crystal	symmetry	system	method	N(E) within ~0.2 eV of E_F [states/eV per atom]
(100)-oriented tetragonal TiMoCu surface	#129	d_slab = 6.2 Å	HSE	0.647